[r2SCAN+rVV10] amorphous SiO2 with 4.1 OH per nm², reaction [C2H3O2]* + MoOCl4 → Cl* + [C2H3O2]MoOCl3 at a full inhibitor layer of acetic acid (bound by AcOH + OH* → C2H3O2* + H2O; 3.4 per nm²), less one molecule per cell,, 1.45 nm² cell (remark: not checked against measurements; from a constrained structure, not a true saddle; one patch of a glass that a learned potential made; the slab has a lower form): energy of the transition state with respect to the separated reactants = 0.96 eV, E_a from the adsorbed state = 1.93 eV